[DFT (PBEsol)] amorphous Al3Ir, melt-quenched (remark: a learned potential made the glass): density = 7.15 g/cm³, volume change from the P63/mmc crystal with as many atoms (uncertain by 0.5 points or more) = 4.1 %
[LC-ωPBE-D3(BJ)/SMD//B3LYP-D4 with no outer waters] the aqueous conversion of [Cu(C2H4N4)(OH)(H2O)3]⁺ (square pyramidal, doublet, ligand bound by 1 ring N, protonated at ring N) to [Cu(C2H4N4)(OH)(H2O)2]⁺ (square planar, doublet, ligand bound by 1 ring N, protonated at ring N), balanced by liquid water; ligand, in any protonation state: 3-amino-1,2,4-triazole (remark: not checked against measurements): standard Gibbs energy change at 25 °C = -2.4 kJ/mol
[r2SCAN+rVV10] pseudomorphic Al film on Mo(100), 2 ML (remark: the slab's magnetism may be an artefact): work function = 4.30 eV, shortest distance from the first layer to substrate Mo = 2.67 Å, Bader charge per atom of the first layer = 0.79 e, magnitude of the top layer's Hirshfeld spin moment per atom = 0.01 μB
[LAK + defect scattering theory] cubic Ta (Im3̄m, cubic), off-center substitutional Ar at the Ta site: residual resistivity in the dilute limit = 8.94 μΩ cm per at.%
[LAK on r2SCAN geometries] amorphous GaZnO_x (Ga/Zn = 1/5), O atom (bonded to 1 Ga and 3 Zn; 2.89 Å from the defect) at an O vacancy holding one H (charge -1; as H on metal; the missing O was bonded to 4 Zn; nearest metals Zn at 1.7 Å, Zn at 2.1 Å, Zn at 2.2 Å, Zn at 2.7 Å and Ga at 3.1 Å) (remark: such values missed their lab check; a learned potential made the glass; it may ionize in a larger cell; metals trap two of the electrons, and in HSE06 such forms are almost never as stable as charge +1; the sign means little, as η is near 1): quadrupole coupling C_Q of ¹⁷O = 2.38 MHz
[ωB97M-V//r2SCAN+rVV10 with a CCSD(T) cluster correction] amorphous SiO2 with 4.1 OH per nm², reaction O-H* + SnCl4 → O-SnCl3* + HCl, 1.45 nm² cell (remark: r2SCAN+rVV10 missed its lab check on barriers; a lower path may exist; one patch of a glass that a learned potential made; the slab has a lower form): transition-state energy (relative to the separated reactants) = 0.21 eV
[r2SCAN with HSE06 band edges] GaAl7N8 (Cm), interstitial Cl, an ordered alloy, with the pure elements as reservoirs (remark: a lower state may be missing; not checked against measurements): formation energy with Fermi level in mid gap = 6.75 eV, most stable charge with Fermi level in mid gap = 1 e
[hybrid DFT (HSE06)] Si dangling bond back-bonded to two Si and one O near the interface of the HfO₂/SiO₂/Si(001) stack, distance from interface 4 0.5 Å, within Si, underside (001) face adjoining SiO₂ (remark: one site in one model): net spin moment (charge state -1) = 0.00 μB, length of the Si atom's shortest bond, to O (charge state -1) = 1.697 Å, intrinsic atomic orbital (IAO) charge of the Si atom (charge state -1) = 0.20 e
[rev-vdW-DF2] the reaction CHCCHCHCO* → CCHCHCO* + CH* on Mo(110): C-C distance in the transition state (breaking bond) = 2.11 Å, magnitude of the transition state's imaginary frequency (rigid slab) = 349 cm-1, net Bader charge on the adsorbate in the transition state = -2.57 e, zero-point correction to the forward barrier = -0.07 eV
[r2SCAN+rVV10] Sn(NMe2)4 adsorbed on amorphous Si3N4 with 4.3 NH2 and 4.3 NH per nm², not dissociated, surface concentration 0.86E14 cm-2 (remark: not checked against measurements; partly dissociated, with a bond stretched by over 18%; one small patch, and a learned potential made the glass; the surface is metastable, as it has a lower form; a bond of the surface opens): adsorption energy (negative if bound) = -1.69 eV
[r2SCAN+rVV10//rev-vdW-DF2] dissociation of adsorbed Rh(CH₂CHCH₂)₃ into adsorbed Rh(CH₂CHCH₂)₂(CH₂CHCH) and H on H-precovered Rh(111) (5.1 H atoms per nm²), cell cross-section 1.57 nm^2 (remark: the same calculation in rev-vdW-DF2 missed its lab check on clean surfaces' barriers; any barrier to entering the layer is left out; the slab's lower magnetic state isn't used): energy of the transition state relative to the gas-phase reactant = -1.09 eV
[harmonic transition-state theory on rev-vdW-DF2] the reaction CHCH2CHC* → CCH2CHC* + H* on Ru(0001) (remark: this method missed its lab check on barriers): log10 of the forward rate constant in s⁻¹ (200 °C) = 11.7, log10 of the forward rate constant in s⁻¹ (300 °C) = 12.0, log10 of the forward rate constant in s⁻¹ (400 °C) = 12.2, log10 of the backward rate constant in s⁻¹ (300 °C, per site at unit coverages) = 7.4
[r2SCAN+rVV10] (1,5-cyclooctadiene)(ethylcyclopentadienyl)iridium adsorbed on hydroxylated α-Al2O3(0001), with 15.3 bridging OH per nm², not dissociated, surface concentration 0.73E14 cm-2: net Bader charge on the adsorbate = 0.01 e, vacuum level shift on adsorption = 0.50 eV
[hybrid DFT (HSE06)] polar orthorhombic (Pca21) ZrO2 with Al on 3.12% of the cation sites, Sc on 3.12% of the cation sites and compensating vacancies on 1.56% of the O sites, stress-free, one quasi-random Zr30AlScO63 cell (remark: not checked against measurements): mean optical permittivity = 4.61
[LAK on r2SCAN geometries] amorphous oxide with a metal composition of In:Ga:Zn = 3:2:1, Zn atom (bonded to 5 O; 3.88 Å from the defect) at an O vacancy holding one H (charge +1; as H on metal; the missing O was bonded to 3 In and 1 Ga; nearest metals In at 1.9 Å, In at 2.2 Å, In at 2.6 Å, Ga at 2.7 Å and In at 3.8 Å) (remark: such values missed their lab check; a learned potential made the glass): quadrupole coupling C_Q of ⁶⁷Zn = -23.1 MHz
[ωB97M-V/C-PCM//B3LYP-D4] splitting of the B(OH)₂-OSi(OH)₃ cluster (borosilicate glass model) at its B-O linkage by H₃PO₄ with H₃O⁺ participation in aqueous medium, with 3 extra water molecules treated explicitly, 1 mol L⁻¹ preassembled etchant, via an associative pathway (remark: this method missed its lab check): Gibbs energy of the reactant complex relative to the separated reactants (25 °C) = 7.4 kJ/mol, Gibbs energy of the first transition state relative to the separated reactants (B-O forms, 25 °C) = 45.0 kJ/mol, Gibbs energy of the first intermediate relative to the separated reactants (adduct, 25 °C) = 45.1 kJ/mol, Gibbs energy of the second intermediate relative to the separated reactants (adduct, 25 °C) = 61.0 kJ/mol, Gibbs energy of the product complex relative to the separated reactants (25 °C) = 42.4 kJ/mol
[DFT (r2SCAN)] interstitial N at the metastable form of the coincidence interface of Si-terminated NiSi2(111) with N-terminated TiN(111), 0.88 nm² of interface per solute atom, surface cell ratio 7:12, relative rotation 10.9°, residual TiN strain -2.8% / -2.8% (remark: not checked against measurements; an idealized interface, with no sites tried inside the TiN; the clean interface may be only metastable; the conductor would break within itself first; the fracture surfaces are metastable): free-surface segregation energy from an interstitial site in bulk NiSi2 (negative if bound) (solute on the NiSi2 fracture surface) = -2.03 eV
[LAK on r2SCAN geometries] amorphous In-Ga-Zn oxide (In:Ga:Zn = 2:1:3), O atom (bonded to 2 In and 1 Ga; 2.61 Å from the defect) at interstitial H (charge -1; as H on metal; nearest metals Ga at 1.6 Å, Ga at 2.0 Å, Zn at 2.6 Å, Zn at 3.1 Å and In at 3.3 Å) (remark: such values missed their lab check; a learned potential made the glass; usually not the lowest form at this charge): quadrupole coupling C_Q of ¹⁷O = 4.42 MHz
[DFT (r2SCAN)] amorphous oxide with a metal composition of In:Ga:Zn = 4:1:1, O atom (bonded to 2 In and 1 Zn at 1.91 to 2.11 Å), non-defective cell, melt-quench realization 2 (remark: such values missed their lab check; a learned potential made the glass): quadrupole coupling C_Q of ¹⁷O = 5.58 MHz, field-gradient asymmetry η = 0.50
[ωB97M-V//PBE0-D3(BJ)] gas-phase reaction RuCp(dmpd) → RuCp + dmpd, dmpd: 2,4-dimethylpentadienyl (remark: not checked against measurements; unsure, as CCSD(T) disagrees): bond dissociation enthalpy at 298 K = 500.0 kJ/mol, Gibbs energy of reaction at 298 K and 1 bar = 434 kJ/mol, Gibbs energy of reaction at 500 K and 1 bar = 390 kJ/mol, Gibbs energy of reaction at 700 K and 1 bar = 346 kJ/mol
[DFT (r2SCAN)] antipolar orthorhombic (Pbca) Hf₀.₅Zr₀.₅O₂ doped with 3.12 cat.% Ce, cell and ions relaxed to zero stress, single Zr₁₆Hf₁₅CeO₆₄ SQS cell (remark: not checked against measurements): energy relative to the polar Pca21 phase = -11.3 meV per formula unit
[rev-vdW-DF2] reaction CH2NH* → CHNH* + H* on Si-terminated ZrSi2(021) (axes c < a < b) (remark: this method missed its lab check): activation barrier from the adsorbed reactant = 0.90 eV, energy of the transition state relative to the gas-phase reactant = -1.05 eV
[DFT (r2SCAN)] hexagonal LaPdSb (P6₃/mmc, hexagonal), r2SCAN-relaxed structure (remark: without dispersion, so weakly bound layers or chains may lie too far apart; its Fermi surface is small, so slight doping could change this greatly): mean Fermi velocity = 3.85 ×10⁵ m/s
[PBEsol on r2SCAN geometries] cubic Al₃Sc (Pm3̄m, cubic), W_Al (remark: not checked against measurements): solution energy (against bulk W and bulk Al) = 1.36 eV